{"formula": "Hf2Ru", "sg": "P-3m1", "xc": "MS1", "average DOS within approximately ±0.2 eV of the Fermi level [states/eV per atom]": 1.189}
{"formula": "rocksalt indium(III) arsenide", "case": "(001) plane strained biaxially by -2%", "xc": "DFT (LDA)", "average DOS within approximately ±0.2 eV of the Fermi level [states/eV per atom]": 0.556, "⟨vF⟩ [10⁵ m/s]": 8.575}